[HSE06+D3] orthorhombic CsDyCdSe3 (Cmcm, orthorhombic): enthalpy of formation = -1.58 eV/atom